Simulation summary

Crystal & Symmetry & Functional & Density [g cm⁻³] & E_compound − E_competing phases [meV atom⁻¹] & Energy of cohesion [eV per atom] & DOS at EF [per eV per atom] \\
\hline
GaGe₃O₆ & Pmn2₁, orthorhombic & r²SCAN & 5.66 & 85 & 4.82 & 0.03 \\